| crystal | symmetry | case | experiment | theory | remark | result |
|---|---|---|---|---|---|---|
| InGa3PSb3 | Amm2 | - | - | rSCAN | - | average volume per atom 28 Å3/atom |
| Bi3AsS3Te3 | Pm | - | - | rev-vdW-DF2 | doubtful: the gap is so narrow that the bands may be inverted | hole effective mass (harmonic mean over directions) 0.188 m_0 |
| MnCo3Ga2 | P-3m1 | under 6 GPa | - | DFT-PBEsol | - | DOS near E_F (about ±0.4 eV) 0.636 states/eV per atom; spin polarization P close to the Fermi level 44.36 %; largest atomic spin magnetic moment 2.642 μB |
| CuMoO4 | Cmcm | [100] axis strained uniaxially by +2.4% | - | DFT-PBEsol | - | largest atomic spin magnetic moment 0.609 μB; energy difference ΔE with respect to the unstrained lattice 3.497 meV per atom; tension-positive uniaxial stress 3.747 GPa |
| ZnO | F-43m | - | ZnO (P63mc): refractive index = 2.02 | DFT-HSE06 | - | onset of the high-absorption region (α ≥ 10/μm) 2.565 eV; reflectance at 589 nm 14.94 %; index of refraction at 589 nm 2.260; extinction coefficient k at 589 nm 0.000; index of refraction at 193 nm 1.920; extinction coefficient k at 193 nm 0.413 |
| AlB2N2As | P3m1 | - | - | rSCAN | - | median energy of optical excitations 7.718 eV |
| SrLa2Te2F4 | I4/mmm | - | - | LAK | - | calculated smallest direct gap 1.213 eV |
| Ac2O3 | P-3m1 | under biaxial strain of -3% in the (0001) plane | - | HSEsol | - | calculated smallest direct gap 5.176 eV |